First-principles data

Crystal	Symmetry	System	Method	Result	experimental value
orthorhombic Cd3ZnS2Te2	#25	neutral S monovacancy (next to 4 Cd), 32-atom cell	PBEsol	theoretical widest gap near the Fermi level 1.049 eV; theoretical gap between filled and empty levels 1.049 eV	-
LiNbO3-type MgTiO3	R3c	Na substituting for Ti, 1 in 8	r²SCAN-L	theoretical widest gap near the Fermi level 2.504 eV; theoretical gap between filled and empty levels 0.557 eV	undoped MgTiO3 (R-3): band gap 3.7 eV (298 K)
orthorhombic In2Ga5As2Sb5	#44	-	HSE06	theoretical widest gap near the Fermi level 0.232 eV; theoretical gap between filled and empty levels 0.232 eV	-
monoclinic Cd2Si2P3As	#5	-	B1WC	theoretical widest gap near the Fermi level 1.996 eV; theoretical gap between filled and empty levels 1.996 eV	-
trigonal MgCd3STe3	#156	substitutional Cl impurity at the S site, 1 in 4	PBEsol	theoretical widest gap near the Fermi level 0.666 eV; theoretical gap between filled and empty levels 0.000 eV	-
cubic Rb3CoH6	#225	neutral Rb self-interstitial, 40-atom cell	r2SCAN	theoretical widest gap near the Fermi level 2.234 eV; theoretical gap between filled and empty levels 0.000 eV	-
monoclinic BaRuO4	#14	substitutional S impurity at the O site (site 4 of 4), 1 in 16	HSE06	theoretical widest gap near the Fermi level 1.668 eV; theoretical gap between filled and empty levels 1.668 eV; net spin moment of the cell 8 μB; largest spin moment on one atom 0.953 μB	-
tetragonal GaAl4As2Sb3	#119	substitutional Ge impurity at the Ga site, 1 in 5	r2SCAN	theoretical widest gap near the Fermi level 0.809 eV; theoretical gap between filled and empty levels 0.000 eV	-